Within HSE12s, O incorporated on the C sublattice (site 1 of 2) in VNb₂CN₂ [Pm] (1 out of 4) is found to have a N(E) within ~0.4 eV of EF of 0.297 states/eV per atom.

Within DFT-PBEsol, Bi incorporated on the In sublattice in MAX-phase InZr₂N (1 out of 8) is found to have a N(E) within ~0.4 eV of EF of 0.419 states/eV per atom.

Within DFT-PBEsol, Fe2CoPd3Ni2 [R3m] is found to have a N(E) within ~0.4 eV of EF of 1.089 states/eV per atom, a spin polarization near EF of -51.54 % and a highest spin moment of any atom of 2.826 μB.

Ga incorporated on the Si sublattice in Zn₂Rh₄HfSi [P4/mmm] (1 out of 4) was studied in DFT-r2SCAN, where its N(E) within ~0.4 eV of EF equals 0.222 states/eV per atom.

Within DFT-PBEsol, W incorporated on the Ta sublattice (site 1 of 2) in TiTa₂SiC₄ [P3m1] (1 out of 8) is found to have a N(E) within ~0.4 eV of EF of 0.424 states/eV per atom.

A neutral Ti vacancy (site 2 of 2) in CrV₂Ti₂C₅ [R3m] (40-atom simulation cell) was studied in DFT-PBEsol, where its N(E) within ~0.4 eV of EF equals 0.460 states/eV per atom, its net magnetic moment of the simulation cell (spin only) equals 0.000 μB and its highest spin moment of any atom equals 0.000 μB.

A neutral C vacancy (next to 3 Al and 3 Ti) in Ti₃Al₄C₆ [R3̄m] (52-atom simulation cell) was studied in r2SCAN+rVV10, where its N(E) within ~0.4 eV of EF equals 0.173 states/eV per atom.

Within DFT (LDA), Au incorporated on the Cu sublattice (next to 6 Ag, 2 Cu and 4 Sn) in SnCuAg₂ [Pm] (x_Au = 25%) (remark: doubtful) is found to have a N(E) within ~0.4 eV of EF of 0.256 states/eV per atom.

Within DFT (LDA), a neutral La vacancy (next to 1 As, 2 Ge and 3 S) in La₄GeAsS₂ [P2/m] (32-atom simulation cell) is found to have a N(E) within ~0.4 eV of EF of 0.338 states/eV per atom.

Within DFT-r2SCAN, Nb incorporated on the Si sublattice in HfCo₂Si₂ [I4/mmm] (1 out of 10) is found to have a N(E) within ~0.4 eV of EF of 0.557 states/eV per atom.

Within DFT-PBEsol, a neutral Cu vacancy (next to 3 Al and 6 Y) in AlCuY [P6̄2m] (27-atom simulation cell) is found to have a N(E) within ~0.4 eV of EF of 0.609 states/eV per atom.

Al₃Y₅C₄ [P4/mbm] was studied in DFT-HSE06, where its N(E) within ~0.4 eV of EF equals 0.226 states/eV per atom.

A neutral Sb vacancy in a sheet of Al₃GaN₃Sb (32-atom simulation cell) was studied in DFT-r2SCAN (remark: doubtful), where its N(E) within ~0.4 eV of EF equals 0.143 states/eV per atom.

Sr3Ru4Sn4 [I-42m] was studied in DFT-PBEsol, where its N(E) within ~0.4 eV of EF equals 0.695 states/eV per atom.

Within OFR2, a neutral N vacancy (next to 6 Zr) in VZr₂CN₂ [P3m1] (24-atom simulation cell) (remark: doubtful: the cells may be in different spin or electronic states, so their differences needn't come from the stated change) is found to have a N(E) within ~0.4 eV of EF of 0.402 states/eV per atom.

Within DFT-r2SCAN, a neutral C interstitial defect in Ga₂NiRhSr [I4̄m2] (25-atom simulation cell) is found to have a N(E) within ~0.4 eV of EF of 0.438 states/eV per atom.